Crystal & Symmetry & System & Method & Result \\
\hline
PdSrBr$_6$ & R$\bar{3}$ & - & hybrid DFT (HSE06) & cell parameter a 6.771 angstrom; lattice constant c 18.86 angstrom; density ρ 4.479 g/cm³; average distance from each atom to its closest neighbor 2.555 angstrom; smallest first-neighbour distance of bromine 2.471 angstrom; longest Br–neighbour distance in the first coordination sphere 2.471 angstrom \\
ordered Ga$_{0.6}$Al$_{0.4}$P$_{0.2}$Sb$_{0.8}$ & R3m & - & DFT (r2SCAN) & cell parameter a 4.263 angstrom; lattice constant c 52.25 angstrom; density ρ 4.733 g/cm³; average distance from each atom to its closest neighbor 2.570 angstrom; smallest first-neighbour distance of aluminum 2.633 angstrom; longest Al–neighbour distance in the first coordination sphere 2.673 angstrom \\
Ga$_2$Ba$_3$O$_6$ & I4/mmm & pressure: 5 GPa & DFT (r2SCAN) & cell parameter a 3.915 angstrom; lattice constant c 21.32 angstrom; density ρ 6.582 g/cm³; average distance from each atom to its closest neighbor 2.134 angstrom; smallest first-neighbour distance of barium 2.654 angstrom; longest Ba–neighbour distance in the first coordination sphere 2.828 angstrom \\
CuAu$_7$ & I4/mmm & - & DFT (r2SCAN) & cell parameter a 4.071 angstrom; lattice constant c 16.27 angstrom; density ρ 17.76 g/cm³; average distance from each atom to its closest neighbor 2.836 angstrom \\